First-principles data

GGA-PBEsol gives ScZnInO₄ (scandium zinc indium oxide) [R3m] a lattice constant a of 3.392 Å, a lattice constant c of 26.36 Å, a density of 5.483 g/cm³ and a mean distance to the nearest neighbour of 2.025 Å.
LDA gives InAl2As3 [P3m1] a lattice constant a of 4.082 Å, a lattice constant c of 10.01 Å, a density of 4.525 g/cm³ and a mean distance to the nearest neighbour of 2.466 Å.
r²SCAN predicts that rock-salt SrO [Fm-3m] (at 8 GPa) has a lattice constant a of 5.046 Å, a density of 5.357 g/cm³, a mean distance to the nearest neighbour of 2.523 Å, a shortest distance from O to its first shell of neighbours of 2.523 Å, a longest distance from O to its first shell of neighbours of 2.523 Å and a change in volume of -6.994 %. In experiments on SrO (Fm-3m) at ambient pressure, the density is 5.04 g/cm³. In experiments on SrO (cubic, Fm-3m) at ambient pressure, a = 5.16 Å.
GGA-PBEsol predicts that spinel CdAl₂O₄ has a lattice constant a of 8.394 Å, a density of 5.175 g/cm³ and a mean distance to the nearest neighbour of 1.968 Å.
GGA-PBEsol gives intermetallic Co₂NiAl [C2/m] a lattice constant a of 8.360 Å, a lattice constant b of 2.595 Å, a lattice constant c of 4.164 Å, a density of 7.701 g/cm³, a mean distance to the nearest neighbour of 2.434 Å and a β of the conventional cell of 103.6 °.
GGA-PBE predicts that SnSi₂C₃ [P3m1] has a lattice constant a of 3.256 Å, a lattice constant c of 8.325 Å, a density of 4.581 g/cm³, a mean distance to the nearest neighbour of 1.836 Å, a shortest distance from Si to its first shell of neighbours of 1.839 Å and a longest distance from Si to its first shell of neighbours of 1.992 Å.
GGA-PBE gives ErSmFe₁₇C₂ (erbium samarium iron carbide) [Cm] a lattice constant a of 9.627 Å, a lattice constant b of 8.595 Å, a lattice constant c of 6.477 Å and a β of the conventional cell of 98.60 °.
GGA-PBE gives TaNbAsP [Imm2] (under an applied pressure of 7.5 GPa) a lattice constant a of 3.352 Å, a lattice constant b of 3.384 Å, a lattice constant c of 11.41 Å, a density of 9.744 g/cm³ and a mean distance to the nearest neighbour of 2.534 Å.
GGA-PBE gives LiMn₂N₂F₂ [Cm] ((001) biaxial strain, ε = +1%) (remark: not the ground state) a lattice constant a of 9.890 Å, a lattice constant b of 6.245 Å, a lattice constant c of 6.596 Å, a density of 3.678 g/cm³, a mean distance to the nearest neighbour of 1.888 Å and a shortest distance from N to its first shell of neighbours of 1.790 Å.
GGA-PBEsol predicts that Ti₃Hf₂C₂N₃ [Cm] ((010) biaxial strain, ε = -3%) has a lattice constant a of 9.913 Å, a lattice constant b of 3.145 Å, a lattice constant c of 7.356 Å, a density of 9.378 g/cm³, a mean distance to the nearest neighbour of 2.116 Å and a shortest distance from N to its first shell of neighbours of 2.101 Å.
GGA-PBE predicts that HfTiZr₂O₈ (hafnium titanium zirconium oxide) [I4̄2m] has a lattice constant a of 5.062 Å, a lattice constant c of 10.51 Å, a density of 6.618 g/cm³ and a mean distance to the nearest neighbour of 1.990 Å.
GGA-PBEsol predicts that Pt₂NCl [P4̄m2] ((001) biaxial strain, ε = -1.6%) has a lattice constant a of 2.989 Å, a lattice constant c of 6.617 Å, a density of 12.35 g/cm³, a mean distance to the nearest neighbour of 2.119 Å, a shortest distance from N to its first shell of neighbours of 1.999 Å and a longest distance from N to its first shell of neighbours of 1.999 Å.